{"compound": "Ti3AlB2", "space_group": "P63/mmc", "system": "on the lattice of Ti3AlC2", "method": "r2SCAN", "mean density of states in a window of roughly ±0.4 eV centred on EF [states/eV per atom]": 0.579}